Calculated properties

WO₃ (tungstia) (No. 147), (101̄0)-oriented surface by learned potential, on a structure that it relaxed and DFT didn't → adsorption energy of H2O by a learned potential, on a structure that it relaxed and DFT didn't -1.22 eV, adsorption energy of NH3 by a learned potential, on a structure that it relaxed and DFT didn't -1.77 eV, adsorption energy of H2O less that of NH3 by a learned potential, on a structure that it relaxed and DFT didn't 0.55 eV